rVV10 run on Mo3TeS2Se3 (space group Cm) finished: average volume per atom = 21.3 Å3/atom
r2SCANh run on BaSrSe2O6 (space group R-3), +1.5% uniaxial strain along [1-100] finished: computed minimum direct band gap = 5.774 eV